clean (111) surface of copper, surface Cu atom (bonded to 9 Cu, and to W of the adsorbate; 0.1 Å below the adsorbate-free surface's top heavy atom) beside the adsorbed product of the step WCl4* → WCl3* + Cl* (earlier: WCl5 dissociates at its bond to Cl), 1.14 nm⁻² coverage by PBEsol ΔSCF on r²SCAN+rVV10 geometries (remark: its lab check passed, but had no case like this; the product may have lower forms) => Cu 2p3/2 BE (vs. E<sub>F</sub>, one-point calibration to experiment) 932.94 eV, Cu 2p3/2 core-level shift with respect to the substrate line 0.13 eV